When MgCdNi4Ga2 [Cmmm] is calculated with HSE06 (remark: doubtful: it includes the strain energy of another functional's geometry), the formation energy is -0.26 eV per atom. When Hf4VC2N3 [I4mm, No. 107] is calculated with PBEsol, the formation energy is -1.38 eV per atom. When MgScAlHfO6 [R3] is calculated with MACE-MPA-0 (machine-learned potential), the formation energy is -3.34 eV per atom. We ran PET-OMAD-S (machine-learned potential) on titanium ditelluride (TiTe2) [P6_3/mmc, No. 194] (remark: doubtful: it includes the strain energy of another functional's geometry) and found that its formation energy is -0.59 eV per atom. In experiments on TiTe2 (P-3m1), the formation enthalpy is -50.9 kcal/mol, or -0.736 eV/atom. When Pd4SnSb [P4mm, No. 99] is calculated with SevenNet-l3i5 (machine-learned potential), the formation energy is -0.49 eV per atom. When B4N3As [Amm2, No. 38] is calculated with WC (remark: doubtful: it includes the strain energy of another functional's geometry), the formation energy is -0.55 eV per atom. We ran SOGGA11 on Ni3Zn3Ga2 [Pmmm] and found that its formation energy is -0.21 eV per atom. When CdSc2SnO6 [R3, No. 146] is calculated with HSE06 (remark: doubtful: it includes the strain energy of another functional's geometry), the formation energy is -2.60 eV per atom. We ran PBEsol on Ag3VF7 [Cm] and found that its formation energy is -1.76 eV per atom. When Nb2TaC2 [C2/c] is calculated with PBEsol, the formation energy is -0.64 eV per atom. When BaMnZnF6 [P312, No. 149] is calculated with HSE06, the formation energy is -3.17 eV per atom. When HgIrLi2 [I4/mmm] is calculated with LAK (remark: doubtful: it includes the strain energy of another functional's geometry), the formation energy is 0.04 eV per atom. We ran r2SCAN on PtAg3Au3In5 [P3m1, No. 156] and found that its formation energy is -0.06 eV per atom. We ran PBEsol on RhGa2O6 [Pnnm] and found that its formation energy is -1.23 eV per atom. We ran vdW-DF on Ni3Li [I4/mmm, No. 139] (remark: doubtful: it includes the strain energy of another functional's geometry) and found that its formation energy is 0.03 eV per atom. When MgGeSbAs [Ama2, No. 40] (C2 order with 58% unlike pairs) is calculated with MACE-MPA-0 (machine-learned potential), the formation energy is -0.12 eV per atom.